Crystal, Case, Theory, Remark, Shortest Pt–Pt bond [Å], Length of the longest platinum–platinum bond [Å], Platinum–carbon bond distance to the adsorbate [Å]
clean Pt(111) surface, "surface Pt atom (bonded to 9 Pt, and to C of the adsorbate; 0.1 Å above the adsorbate-free surface's top heavy atom; one of 5 alike) beside the adsorbed product of the step W(CO)6 → W(CO)5* + CO*, surface concentration Γ = 0.94 nm⁻²", r²SCAN+rVV10, the program warned about the relaxation's electronic state; the product may have lower forms, 2.74, 2.87, 2.10